Within HSE06, Pd3Mo (space group P63/mmc, no. 194) is found to have a c33 of 394.9 GPa, a c44 of 68.48 GPa, a Poisson's ratio (Voigt–Reuss–Hill average) of 0.336, a polycrystalline longitudinal elastic wave velocity vl of 5.399 km/s, a vt (polycrystal) of 2.683 km/s and an elastic Debye temperature θD of 365.8 K.